DFT results

GFN1-xTB (tight binding) run on ordered Sn0.1Ge0.9 [Imm2], under biaxial strain of -1% in the (100) plane finished: density of states within about 0.2 eV of the Fermi level = 0.040 states/eV per atom
DFT (r2SCAN) run on Ni3Fe [C2/m] finished: density of states within about 0.2 eV of the Fermi level = 0.999 states/eV per atom, mean Fermi velocity = 3.041 10⁵ m/s, spin polarisation near the Fermi level = -71.59 %, largest spin moment on one atom = 3.028 μB; vs experiment: Ni3Fe (Cu3Au type, Pm-3m): ordered moment 2.99 μB (for Fe, ordered state)
DFT (r2SCAN) run on hafnium niobium titanium oxide (HfNbTiO6) [Imm2] finished: density of states within about 0.2 eV of the Fermi level = 0.533 states/eV per atom, spin polarisation near the Fermi level = 100 %, largest spin moment on one atom = 0.430 μB
WC run on NaCl-type scandium monosulphide, under biaxial strain of +2% in the (001) plane finished: density of states within about 0.2 eV of the Fermi level = 0.533 states/eV per atom, mean Fermi velocity = 7.171 10⁵ m/s, energy relative to the unstrained cell = 11.85 meV/atom, mean in-plane stress, positive in tension = 5.120 GPa
revTPSS run on silver mercury silicide (Ag2HgSi) [F-43m] finished: density of states within about 0.2 eV of the Fermi level = 0.472 states/eV per atom, mean Fermi velocity = 7.336 10⁵ m/s
TPSS run on CaAl2Ge2 [P-3m1], on the lattice of CaAl2Si2 finished: density of states within about 0.2 eV of the Fermi level = 0.114 states/eV per atom
DFT (PBEsol) run on Mo7Ru intermetallic [Im-3m] finished: density of states within about 0.2 eV of the Fermi level = 0.997 states/eV per atom
DFT (PBEsol) run on Pt2Ni2SiGe3 [Pm] finished: density of states within about 0.2 eV of the Fermi level = 0.353 states/eV per atom